Calculated properties

Task: estimate the DFT (PBE) result for Mn2PtPd3Ni6 intermetallic [Pmm2].
Answer: electronic DOS in a window of about ±0.4 eV centered on the Fermi energy 1.116 states/eV per atom, spin polarization near EF -33.14 % and highest spin magnetic moment among all atomic sites 3.716 μB